Computed values

Ti3GaN in #63 | DFT (r2SCAN) | mass density: 5.57 g/cm³ | E_hull (compound itself excluded from the hull): -63 meV/atom | E_coh: 5.50 eV per atom | DOS at E_F: 0.57 per eV per atom
Ca2LaTaO6 in #7 | DFT (r2SCAN) | mass density: 6.04 g/cm³ | E_hull (compound itself excluded from the hull): -9 meV/atom | E_coh: 6.76 eV per atom
Cr47C48P in P-62m, no spin | DFT (r2SCAN) | mass density: 6.45 g/cm³ | E_coh: 5.42 eV per atom | DOS at E_F: 0.321 per eV per atom
Zn3P2S8 in #118 | r²SCAN+rVV10 | mass density: 3.13 g/cm³ | E_hull (compound itself excluded from the hull): -9 meV/atom | E_coh: 3.41 eV per atom
BaCuTe2 in P21/c | DFT (r2SCAN) | mass density: 6.22 g/cm³ | E_hull (compound itself excluded from the hull): 94 meV/atom | E_coh: 3.63 eV per atom | DOS at E_F: 0.09 per eV per atom
Ba23Sr8LaO32 in #123 | r²SCAN0 | mass density: 5.87 g/cm³ | E_hull (compound itself excluded from the hull): 43 meV/atom
Ti9C4O2 in #165 | DFT (r2SCAN) | mass density: 4.86 g/cm³ | E_hull (compound itself excluded from the hull): 91 meV/atom | E_coh: 6.52 eV per atom | DOS at E_F: 0.69 per eV per atom
Sc2ZrN2 in #71 | r²SCAN+rVV10 | mass density: 4.93 g/cm³ | E_hull (compound itself excluded from the hull): 70 meV/atom | E_coh: 6.54 eV per atom | DOS at E_F: 0.51 per eV per atom
RuIn2 in Fm-3m | DFT (r2SCAN) | mass density: 8.68 g/cm³ | E_hull (compound itself excluded from the hull): 248 meV/atom | E_coh: 3.67 eV per atom | DOS at E_F: 0.51 per eV per atom
PrMoO4 in C2/c | DFT (r2SCAN) | mass density: 6.18 g/cm³ | E_hull (compound itself excluded from the hull): 17 meV/atom
LaYMg4 in #216 | DFT (r2SCAN) | mass density: 3.31 g/cm³ | E_hull (compound itself excluded from the hull): 15 meV/atom | E_coh: 2.61 eV per atom | DOS at E_F: 0.99 per eV per atom
Y5BTe4 in #87 | r²SCAN+rVV10 | mass density: 5.88 g/cm³ | E_hull (compound itself excluded from the hull): 37 meV/atom | E_coh: 5.18 eV per atom | DOS at E_F: 0.39 per eV per atom
Cu24Al7Bi in Imm2 | DFT (r2SCAN) | mass density: 7.99 g/cm³ | E_hull (compound itself excluded from the hull): 52 meV/atom | E_coh: 3.90 eV per atom | DOS at E_F: 0.30 per eV per atom
Nb15PtC8 in #8 | DFT (r2SCAN) | mass density: 8.34 g/cm³ | E_hull (compound itself excluded from the hull): 106 meV/atom | E_coh: 7.31 eV per atom | DOS at E_F: 0.35 per eV per atom
Ti5Mn4Cu in #123 | DFT (r2SCAN) | mass density: 6.32 g/cm³ | E_hull (compound itself excluded from the hull): 10 meV/atom | E_coh: 4.14 eV per atom | DOS at E_F: 0.93 per eV per atom
Ni4CdSb12 in #204 | r²SCAN+rVV10 | mass density: 7.72 g/cm³ | E_hull (compound itself excluded from the hull): 43 meV/atom | E_coh: 3.29 eV per atom | DOS at E_F: 0.56 per eV per atom